Calculated properties

[DFT (r2SCAN)] Ti2CN [I41/amd, #141], F bound to the Ti vacancy, F coordinated by 5 Ti and 1 C, host C displaced from the lattice sites: energy quantum of the softest of the three localised fluorine vibrations with the host held fixed = 32 meV, ħω_2 of F in the frozen host (ω1 ≤ ω2 ≤ ω3) = 34 meV, energy of the highest of the three local vibrational modes of F in a frozen host lattice = 36 meV